{"formula": "a-InGaZnO4 obtained at a quenching rate of 3 K ps⁻¹", "case": "O atom (bonded to 3 Ga at 1.83 to 1.96 Å), no defects, quench #7", "xc": "LAK on r2SCAN geometries", "remark": "such values missed their lab check; a learned potential made the glass; the sign means little, as η is near 1", "nuclear quadrupole coupling constant C_Q of ¹⁷O [MHz]": -2.72}
{"formula": "Si", "case": "N at an interstitial site, neutral charge state with 1 unpaired electron", "xc": "DFT (r2SCAN)", "minimum nitrogen–silicon separation r_min [Å]": 1.72, "radial force constant of the shortest N–Si pair [eV/Å²]": 20.0, "2nd to 3rd shortest N–Si interatomic distance [Å]": 1.77, "k_stretch(N–Si) for the 2nd–3rd closest Si atoms to N [eV/Å²]": 13.7}
{"formula": "alpha-quartz SiO2(0001) bearing 9.7 geminal silanol groups per square nanometer", "case": "N atom (in C12H33HfN4; bonded to H, 2 C and Hf; donating an H bond to O) of reacted Hf(NEtMe)4 (turned into C12H33HfN4 (with H from the slab, on O)), adsorbed at a surface density of 0.70 × 10¹⁴ per cm²", "xc": "r2SCAN ΔSCF on r2SCAN+rVV10 geometries", "remark": "not checked against measurements; other products may be lower", "XPS chemical shift of N 1s referenced to N bonded to 2 C and one Hf in TEMAHf vapor [eV]": 2.63, "initial-state component of the N 1s XPS chemical shift relative to nitrogen bonded to 2 C and Hf in gaseous tetrakis(ethylmethylamido)hafnium [eV]": 2.69, "final-state component of ΔBE(N 1s) vs. N bound to 2 C and Hf in Hf(NEtMe)4(g) [eV]": -0.06}
{"formula": "vacant O site near the boundary between non-crystalline HfO2 and non-crystalline In3GaZn2O8", "case": "0.5 Å into the amorphous In3GaZn2O8 from interface 1, total charge +2, reaction: H in the O vacancy + H on a nearby anion → the vacancy + H2", "xc": "r2SCAN + transition-state theory with a kT/h prefactor", "remark": "one path at one site in one model; the reactants have a lower arrangement; not checked against measurements", "log10(k_forward [s⁻¹]), ZPE included, at 125 °C": 4.5, "log10(k_forward [s⁻¹]), ZPE included, at 400 °C": 8.2}